Simulation summary

MgCd2BeS4 (Pm) / DFT (PBEsol) / polycrystalline transverse sound velocity 2.416 km s⁻¹ / θ_D from elastic constants 291.9 K
Cd3HgSSe3 (Pm) / Stillinger-Weber (force field) / polycrystalline transverse sound velocity 2.186 km s⁻¹ / θ_D from elastic constants 241.5 K